DFT results

potassium strontium iodide (KSrI₃) (Cmcm, no. 63) (under 8 GPa pressure) was studied in PBEsol (remark: without LO-TO splitting), where its top zone-centre optical mode equals 194 cm⁻¹. Within LDA, cesium rubidium telluride (CsRbTe) (P4₂/mmc, no. 131) (remark: without LO-TO splitting) is found to have a top zone-centre optical mode of 102 cm⁻¹. beryllium zinc telluride (BeZnTe₂) (I4̄2d, no. 122) was studied in PET-OMat-S+D3(BJ) (machine-learned potential) (remark: without LO-TO splitting), where its top zone-centre optical mode equals 492 cm⁻¹. Within PBEsol, magnesium zirconium carbide (MgZr₃C) (Pm3̄m, no. 221) (remark: without LO-TO splitting) is found to have a top zone-centre optical mode of 580 cm⁻¹.